| Formula | Space group | Theory | Width of hyperbolic range [eV] | Mean interband ε2 from 800 to 2500 nm |
|---|---|---|---|---|
| Ga2Zn2Au2Ca | R-3m | r2SCAN meta-GGA | 0.00 | 41 |
| CoNb5 | Cmmm | r2SCAN meta-GGA | 0.00 | 55 |
| ZnAgSr | Imm2 | r2SCAN meta-GGA | 0.00 | 32 |
| Y3Mg3PtGa2 | P-62m | r2SCAN meta-GGA | 0.00 | 30 |
| Pt4LaB | P6/mmm | r2SCAN meta-GGA | 0.00 | 38 |
| Ni2CaSi | R-3m | r2SCAN meta-GGA | 0.84 | 5.7 |
| Al4Cu9Sr | I4/mcm | r2SCAN meta-GGA | 0.00 | 49 |
| Zn10Ag2Y | Fmmm | r2SCAN meta-GGA | 0.00 | 53 |